Formula  Space group  Case  Functional  Remark  Result
Au3Ag2In3  #12  neutral Ag self-interstitial, 24-atom cell, from the pure elements  HSE06 hybrid DFT  doubtful: it includes the strain energy of another functional's geometry  defect formation energy 0.99 eV
Ti3CAsN  #164  substitutional S impurity at the N site, 1 in 8  DFT (PBEsol)  -  substitution energy 2.10 eV
InSb  P3m1  Sn substituting for Sb, 1 in 18  SevenNet-0 (machine-learned potential)  -  substitution energy 0.39 eV
GaAl7Sb4As4  #25  -  HSE06 hybrid DFT  -  energy of formation -0.41 eV/atom